Calculated properties

gas-phase dissociative ionization e⁻ + HNEt2 → CH3CH2NHCH2CH2 + H⁺ + 2 e⁻, parent molecule: diethylamine / B2GP-PLYP-D3(BJ)//ωB97X-D3(BJ) (remark: this method's mean absolute error is over its lab check's limit) / thermochemical threshold energy at 0 K: 17.80 eV
Pd(CO)⁺ + CO + 2e⁻ channel in electron ionization of gas-phase Pd(CO)2 / r2SCAN-D4//ωB97X-D3(BJ) (remark: not checked against measurements) / thermochemical threshold energy at 0 K: 10.43 eV
gas-phase dissociative ionization e⁻ + SiMe2 → SiMe⁺ + CH3 + 2 e⁻ / B2GP-PLYP-D3(BJ)//ωB97X-D3(BJ) (remark: not checked against measurements) / thermochemical threshold energy at 0 K: 10.01 eV
gas-phase dissociative electron attachment e⁻ + Si(NEt2) → Si⁻ + NEt2 / B2GP-PLYP-D3(BJ)//ωB97X-D3(BJ) (remark: not checked against measurements) / thermochemical threshold energy at 0 K: 2.64 eV
the gas-phase ion-pair formation e⁻ + MoO(Me-amd)2 → Mo(Me-amd)2⁺ + O⁻ + e⁻, Me-amd: N,N'-dimethylacetamidinato / PBE0-D3(BJ)//ωB97X-D3(BJ) (remark: not checked against measurements) / thermochemical threshold energy at 0 K: 10.75 eV
gas-phase ion-pair formation e⁻ + MoCp(NH2)2 → Mo(NH2)2⁺ + Cp⁻ + e⁻ / PBE0-D3(BJ)//ωB97X-D3(BJ) (remark: not checked against measurements; a ground state's spin is unsure) / thermochemical threshold energy at 0 K: 8.42 eV
the gas-phase ion-pair formation e⁻ + PtBr2(CO)2 → PtBr(CO)2⁺ + Br⁻ + e⁻ / ωB97M-V//ωB97X-D3(BJ) (remark: not checked against measurements) / thermochemical threshold energy at 0 K: 7.88 eV
gas-phase ion-pair formation e⁻ + TeEtF → TeF⁻ + C2H5⁺ + e⁻ / ωB97M-V//ωB97X-D3(BJ) (remark: not checked against measurements) / thermochemical threshold energy at 0 K: 8.09 eV